Calculated properties

K2NiF4-type calcium orthosilicate, W incorporated on the Ca sublattice (W_Ca), 1 in 10 / DFT-PBEsol / energy of substitution 9.38 eV
manganese ruthenium iridium germanide MnRuIrGe (space group F-43m, No. 216), (110) facet, 6.3 Å film / PBEsol+DMFT / largest long-lived d-shell local moment in the paramagnetic state 3.904 Bohr magnetons / largest instantaneous d-electron local moment 4.009 Bohr magnetons